DFT results

HSE06 + SOC predicts that p-type transport in Ca$_{11}$Al$_{14}$O$_{32}$ (space group No. 5) (remark: The holes are so heavy that they may hop rather than move in bands, which the calculation assumes) has a Seebeck coefficient (1e+18 cm⁻³ doping, 900 K) of 785 μV K⁻¹, a Seebeck coefficient (1e+19 cm⁻³ doping, 900 K) of 587 μV K⁻¹, a Seebeck coefficient (1e+20 cm⁻³ doping, 900 K) of 389 μV K⁻¹ and a Seebeck coefficient (1e+21 cm⁻³ doping, 900 K) of 197 μV K⁻¹.
HSE06 + SOC gives electron transport in CaMoN$_{3}$ (space group No. 12) a Seebeck coefficient (1e+18 cm⁻³ doping, 900 K) of -821 μV K⁻¹, a Seebeck coefficient (1e+19 cm⁻³ doping, 900 K) of -626 μV K⁻¹, a Seebeck coefficient (1e+20 cm⁻³ doping, 900 K) of -427 μV K⁻¹ and a Seebeck coefficient (1e+21 cm⁻³ doping, 900 K) of -228 μV K⁻¹.
HSE06 + SOC gives electrons in chalcopyrite ZnSiP2 (space group I-42d) a Seebeck coefficient (1e+18 cm⁻³ doping, 900 K) of -633 μV K⁻¹, a Seebeck coefficient (1e+19 cm⁻³ doping, 900 K) of -436 μV K⁻¹, a Seebeck coefficient (1e+20 cm⁻³ doping, 900 K) of -248 μV K⁻¹ and a Seebeck coefficient (1e+21 cm⁻³ doping, 900 K) of -98 μV K⁻¹.
r²SCAN + SOC gives electron transport in layered perovskite K$_{2}$La$_{2}$Ti$_{3}$O$_{10}$ a Seebeck coefficient (1e+18 cm⁻³ doping, 900 K) of -571 μV K⁻¹, a Seebeck coefficient (1e+19 cm⁻³ doping, 900 K) of -373 μV K⁻¹, a Seebeck coefficient (1e+20 cm⁻³ doping, 900 K) of -180 μV K⁻¹ and a Seebeck coefficient (1e+21 cm⁻³ doping, 900 K) of -74 μV K⁻¹.